Simulation summary

| compound | space group | method | formation energy per atom [eV/atom] |
|---|---|---|---|
| Au2 Mn1 Sn1 | Fm3̄m | SevenNet-0 (machine-learned potential) | -0.02 |